Calculated properties

r2SCAN+rVV10 gives La3SnO (C2/m) a shear modulus of 24.0 GPa, a Young's modulus of 61.7 GPa, a Poisson ratio of 0.28, a density of 6.62 g/cm³, a hydrostatic bulk modulus of 42.2 GPa and a universal anisotropy index of 3.6.

r²SCAN predicts that La$_{3}$Co$_{2}$Al$_{3}$ (C2/m, No. 12) has a shear modulus of 31.5 GPa, a Young's modulus of 81.2 GPa, a Poisson ratio of 0.29, a density of 5.74 g/cm³, a hydrostatic bulk modulus of 63.1 GPa and a universal anisotropy index of 4.2.

r²SCAN gives PdAlF$_{6}$ (P$\bar{1}$, No. 2) a shear modulus of 39.6 GPa, a Young's modulus of 93.4 GPa, a Poisson ratio of 0.18, a density of 4.47 g/cm³, a hydrostatic bulk modulus of 44.6 GPa and a universal anisotropy index of 3.5.

r2SCAN+U+rVV10 gives KMo$_{2}$O$_{2}$Cl$_{7}$ (C2/c, No. 15) a shear modulus of 5.5 GPa, a Young's modulus of 14.7 GPa, a Poisson ratio of 0.33, a density of 2.84 g/cm³, a hydrostatic bulk modulus of 13.8 GPa and a universal anisotropy index of 1.2.